DFT results

SrFe2S4 (I4/m)
functional: r2SCAN
hole mass (harmonic mean over directions): 1.364 m_e
largest spin moment on one atom: 3.298 μB

K2MgGeTe4 (I-42m)
functional: r2SCAN
remark: doubtful
hole mass (harmonic mean over directions): 0.650 m_e

CaGaAsO (P63mc)
functional: PBEsol
hole mass (harmonic mean over directions): 0.210 m_e
shear modulus (Hill average): 37.80 GPa
Young's modulus (Hill average): 95.55 GPa
elastic constant C11: 142.2 GPa
elastic constant C12: 51.52 GPa

LiCuIn2Te4 (I-42m)
functional: r2SCAN
hole mass (harmonic mean over directions): 0.279 m_e

Li2Ca2BrCl5 (P1)
functional: HSE06
remark: doubtful
hole mass (harmonic mean over directions): 1.970 m_e

CaZrSn2O7 (C2)
functional: PBEsol
remark: doubtful
hole mass (harmonic mean over directions): 4.216 m_e

BeCd2Se3 (P3m1)
functional: AM05
hole mass (harmonic mean over directions): 0.280 m_e

CdGePSb (I212121)
functional: MVS
hole mass (harmonic mean over directions): 0.188 m_e